Simulation summary

compound & symmetry & case & theory & remark & result \\
\hline
reduced-density amorphous InGaZnO$_{4}$ (ρ = 5.24 g cm⁻³) & - & Zn atom (neighbours O at 1.89, 1.92 and 1.92 Å; H at 1.68 Å; nearest metal Ga at 2.82 Å; 1.68 Å from the defect) at an O vacancy holding two H (charge +1; as two H on metals; the missing O was bonded to 2 In and 2 Zn; nearest metals In at 2.0 Å, In at 2.2 Å, Zn at 2.2 Å, Zn at 2.3 Å and Ga at 3.4 Å) & HSE06 on r2SCAN geometries & a learned potential made the glass; this form is never the stable one in HSE06 & local s spin magnetization inside the PAW sphere -0.010 electrons; p-projected spin density integrated over the atomic PAW sphere 0.020 electrons; atomic d spin population ρ$_{d}$ within the PAW radius 0.074 electrons \\
N_O defect in a-In-Ga-Zn-O with a cation ratio of In:Ga:Zn = 3:2:1 & - & 3-fold O site, pre-defect distances 1.86/1.95 Å to Ga and 2.15 Å to In & DFT-r2SCAN & a learned potential made the glass; not checked against measurements, and a related check on crystals missed; one site in one model & reaction energy for filling the oxygen vacancy with ½N$_{2}$ (charge state 0 → -1, Fermi level at the CBM, negative if favorable) -0.21 eV; reaction energy for filling the oxygen vacancy with ½N$_{2}$ (charge state +2 → -1, Fermi level at the CBM, negative if favorable) 0.67 eV \\
amorphous indium zinc oxide with an atomic In:Zn ratio of 1:5 & - & O atom (neighbours Zn at 1.94 Å (which has 4 O), Zn at 2.00 Å (4 O), Zn at 2.01 Å (4 O), Zn at 2.04 Å (4 O); 2.44 Å from the defect) at interstitial H (charge 0; as H on metal; nearest metals Zn at 1.7 Å, Zn at 1.8 Å, Zn at 2.9 Å, Zn at 3.2 Å and Zn at 3.2 Å) & LAK on r2SCAN geometries & a learned potential made the glass; this form is never the stable one in HSE06 & local s spin magnetization inside the PAW sphere 0.007 electrons; p-projected spin density integrated over the atomic PAW sphere 0.145 electrons \\
the reaction CH2CO* → CHCO* + H* on Mo(110) & - & - & harmonic transition-state theory on optB88-vdW//rev-vdW-DF2 & the same calculation in rev-vdW-DF2 missed its lab check on barriers & log10 of the forward rate constant in s⁻¹ at 200 °C 7.3; log10 of the forward rate constant in s⁻¹ at 300 °C 8.3; log10 of the forward rate constant in s⁻¹ at 400 °C 9.0; lg(k$_{rev}$/s⁻¹) at 300 °C, site-normalised, unit coverages 3.0; base-10 logarithm of the reactive sticking coefficient at 300 °C 0.0 \\
aqueous Si-O scission with H$_{2}$SO$_{4}$ as the etching species (Si(OH)$_{2}$F-OSi(OH)$_{3}$ cluster for SiO$_{2}$) & - & with 3 extra water molecules treated explicitly, 1 mol L⁻¹ preassembled etchant, via an associative pathway & r2SCAN-D4/SMD//B3LYP-D4 & this method missed its lab check; the change with temperature is unreliable & decadic logarithm of the Eyring–Polanyi rate per bond in s⁻¹ at 80 °C with the pre-formed etchant complex at 1 mol dm⁻³ 1.0; decadic logarithm of the Eyring–Polanyi rate per bond in s⁻¹ at 160 °C with the pre-formed etchant complex at 1 mol dm⁻³ 1.1 \\
SrSnO$_{3}$ with the perovskite structure & - & pseudomorphic (001) layer, equibiaxial strain -3%, crystal symmetry I4/mcm & HSE06 on r2SCAN+rVV10 geometries & not checked against measurements & calculated VBM–CBM gap 3.99 eV \\
vacant O site near the boundary between non-crystalline Al$_{2}$O$_{3}$ and non-crystalline In$_{3}$GaZn$_{2}$O$_{8}$ & - & 5.1 Å into the amorphous Al2O3 from interface 2, total charge 0, reaction: the O vacancy + H2 → 2 H on its cations & HSE06 + transition-state theory with a kT/h prefactor & one path at one site in one model; not checked against measurements & lg(k$_{f}$/s⁻¹), ZPE-corrected, at 125 °C 1.7; lg(k$_{f}$/s⁻¹), ZPE-corrected, at 400 °C 6.5; log10 of the ZPE-corrected reverse rate constant in s⁻¹ at 125 °C -6.3; log10 of the ZPE-corrected reverse rate constant in s⁻¹ at 400 °C 1.8 \\
Ag diffusion in bulk fcc Au & - & - & RPBE & the same calculation in r2SCAN missed its lab check & substitutional silver energy relative to the most stable silver state there 0.00 eV; relative energy of the substitutional Ag–vacancy pair on Au sites, referenced to the most stable Ag state there 0.29 eV \\
amorphous 3:1:1 indium-gallium-zinc oxide & - & O atom (bonded to 2 In and 1 Zn; 3.57 Å from the defect) at an O vacancy (charge 0; the missing O was bonded to 2 In and 1 Zn; nearest metals In at 1.3 Å, In at 2.2 Å, Zn at 2.8 Å, Ga at 3.2 Å and In at 3.5 Å) & DFT-r2SCAN & not checked against measurements; a learned potential made the glass; includes a lasting rearrangement of the glass; with the core hole its sign may differ & initial-state O 1s core-level shift (CLS) from the mean O binding energy in the defect-free film -0.45 eV; change in the atom's initial-state O 1s binding energy on introducing the defect -0.07 eV \\
LuSi (lutetium monosilicide) & Cmcm, No. 63 & randomly placed Si vacancies, 12% of Si sites, equivalent to 6.2 per 100 total lattice sites, no thermal vibrations, isotropic average & LDA + Kubo-Greenwood on PBEsol geometries & not checked against measurements & ρ$_{res}$ 127 μΩ cm; specific residual resistivity of the defects ρ$_{0}$/c 20 μΩ cm per % of sites \\
Al3Sc & Pm-3m & La migration by the vacancy mechanism, on Al's site, paired with a vacancy of Al & RPBE on r2SCAN geometries & not checked against measurements & binding energy of the solute–vacancy pair (positive values mean binding) 1.32 eV \\
low quartz (silicon dioxide) & - & oxygen–oxygen defect pair ($\mathrm{O_{i}}$–$\mathrm{O_{i}}$), charge +1, spin 1/2, about C2 symmetry, nucleus: O with 2 Si at 1.64 Å, 2.08 Å from the atom with the most spin, mean of 2 alike & DFT-HSE06 & - & principal component of A(¹⁷O) with the smallest absolute value -0.46 MHz; intermediate-magnitude principal value of the ¹⁷O hyperfine tensor -1.60 MHz; oxygen-17 hyperfine interaction tensor eigenvalue farthest from zero 8.43 MHz; A$_{iso}$^core(¹⁷O) -2.83 MHz \\
gaseous NiCpH⁺ & - & doublet, rearranged, cation of: (cyclopentadienyl)hydridonickel & ωB97X-D3(BJ) & - & Hirshfeld charge on Ni 0.51 e; Ni Hirshfeld spin population 0.93 \\
bare α-Al$_{2}$O$_{3}$ (0001) substrate & - & Si atom (in C2H6FSi; bonded to F and 2 C, and to O of the surface) of reacted SiMe3F (split into C2H6FSi (on Al and O) and CH3 (on Al)), at a coverage of 0.73/nm² & r2SCAN ΔSCF on r2SCAN+rVV10 geometries & not checked against measurements; other products may be lower & core-level Si 2p3/2 binding-energy shift (relative to Si bonded to F and 3 C in gaseous SiMe3F) 0.62 eV; initial-state part of the Si 2p3/2 shift (relative to Si bonded to F and 3 C in gaseous SiMe3F) 1.63 eV; final-state (screening) part of the Si 2p3/2 shift (relative to Si bonded to F and 3 C in gaseous SiMe3F) -1.01 eV \\
amorphous In-Ga-Zn oxide (In:Ga:Zn = 4:2:3) & - & O atom (bonded to 3 In and 1 Ga; 2.50 Å from the defect) at interstitial H (charge +1; as a hydroxyl; nearest metals Ga at 2.4 Å, Zn at 2.5 Å, In at 2.5 Å, Zn at 2.7 Å and In at 2.7 Å) & DFT-r2SCAN & not checked against measurements; a learned potential made the glass; without the cell's charged background, about 0.2 eV higher per unit of positive charge; with the core hole its sign may differ & initial-state O 1s core-level shift (CLS) from the mean O binding energy in the defect-free film 0.57 eV; change in the atom's initial-state O 1s binding energy on introducing the defect 0.21 eV \\
polar orthorhombic (Pca21) ZrO2 with Sc on 6.25% of the cation sites and compensating vacancies on 1.56% of the O sites & - & clamped to the polar phase's (111) plane at +2% biaxial strain, in its own lowest orientation, one quasi-random Zr30Sc2O63 cell & HSE06 on r2SCAN+rVV10 geometries & not checked against measurements & energy relative to the polar orthorhombic Pca2_1 film 0.0 meV per formula unit \\